Computed values

At the DFT-r2SCAN level, Nb7Co6 (R-3m) (+0.5% uniaxial strain along [11-20]) shows a calculated bandgap energy of 0.00 eV. At the DFT-HSE06 level, orthorhombic boron monosulfide (Fmm2) (on the lattice of BSe) shows a lowest photon energy hν with α ≥ 10 μm⁻¹ of 3.893 eV, a power reflection coefficient at 589 nm of 17.27 %, a refractive index at 589 nm of 2.422, an imaginary part of the refractive index at 589 nm of 0.000, a refractive index at 193 nm of 3.778 and an imaginary part of the refractive index at 193 nm of 1.188. At the PET-OMat-S (machine-learned potential) level, tetragonal Sc₂AuAl₄Ge₂ (scandium gold aluminum germanide) (I4/mmm) shows a frequency of the lowest Γ-point optical mode (negative values denote imaginary frequencies) of 56.88 1/cm. At the DFT-HSE06 level, monoclinic AsAuSe (P2₁/m) (at 4.5 GPa) (remark: doubtful) shows a D(E) averaged from about 0.2 eV below to about 0.2 eV above EF of 0.287 states/eV per atom.